Simulation summary

formula	case	theory	remark	result
hexafluoroacetylacetone (enol) adsorbed on Ir(111), with a quarter layer of O in fcc hollows (2×2)	coverage 0.98 per nm², intact	rev-vdW-DF2	a bond of the surface opens	shortest bond from adsorbate C to surface O 1.33 angstrom
adsorbed CF<sub>3</sub> on clean anatase-TiO<sub>2</sub>(101)	coverage 0.86 per nm², intact	r2SCAN+rVV10	a self-trapped state could be lower; the gap nearly closes, so it's sensitive to the cell and method	shortest bond from adsorbate C to surface O 1.32 angstrom; largest change in C-F bond length on adsorption 0.027 angstrom
CF<sub>2</sub> on the clean bixbyite In<sub>2</sub>O<sub>3</sub>(111) surface	coverage 0.56 per nm², intact	r2SCAN+rVV10	electrons probably enter the slab's conduction band, so it's sensitive to the cell and method; a lower structure may have been missed; a bond of the surface opens	shortest bond from adsorbate C to surface O 1.37 angstrom; largest change in C-F bond length on adsorption 0.058 angstrom
CF<sub>2</sub> adsorption on GaN(0001) covered by OH on 0.75 and H<sub>2</sub>O on 0.25 of the top Ga atoms	coverage 0.95 per nm², intact	r2SCAN+rVV10	the slab has an unscreened polarization field; the surface is metastable, as it has a lower form; at best metastable, as a reacted form is lower in r2SCAN+rVV10	shortest bond from adsorbate C to surface O 1.47 angstrom; shortest hydrogen bond donated by surface O-H groups, H···F distance 1.89 angstrom; largest change in C-F bond length on adsorption 0.107 angstrom
CO adsorbed on bare rutile SnO2(110)	coverage 0.78 per nm², intact	r2SCAN+rVV10	electrons probably enter the slab's conduction band, so it's sensitive to the cell and method; a lower structure may have been missed; a bond of the surface opens	shortest bond from adsorbate C to surface O 1.33 angstrom; largest change in C-O bond length on adsorption 0.059 angstrom
enol-Hacac(ads) on pristine RuO<sub>2</sub>(110)	coverage 0.85 per nm², intact	rev-vdW-DF2	at best metastable, as a reacted form is lower in r2SCAN+rVV10	shortest bond from adsorbate C to surface O 1.37 angstrom
CF adsorbed on silanol-terminated α-quartz SiO<sub>2</sub>(0001), 9.7 geminal Si–OH nm⁻²	coverage 0.70 per nm², intact	r2SCAN+rVV10	at best metastable, as a reacted form is lower in r2SCAN+rVV10	shortest bond from adsorbate C to surface O 1.61 angstrom; largest change in C-F bond length on adsorption 0.056 angstrom
1,3-dimethylimidazol-2-ylidene adsorbed on Ru(0001), with a quarter layer of O in hcp hollows (2×2)	coverage 0.99 per nm², intact	rev-vdW-DF2	a bond of the surface opens	shortest bond from adsorbate C to surface O 1.27 angstrom
1,3-dimethylimidazol-2-ylidene adsorbed on TiN(111), with a full layer of O in the places of the next N, and H on one O in three	coverage 1.08 per nm², intact	rev-vdW-DF2	the search probably missed a loosely bound state; an idealized termination; at best metastable, as a reacted form is lower in r2SCAN+rVV10; a bond of the surface opens	shortest bond from adsorbate C to surface O 1.28 angstrom